{"formula": "LiNbO₃", "sg": "C2/m", "case": "ε_[010] = +0.8%, uniaxial", "expt.": "unstrained LiNbO3 (R3c): smallest direct gap 4.0 eV (single crystal, 298 K, direct transition)", "xc": "HSE06@PBE", "calculated E_g (direct) [eV]": 5.723}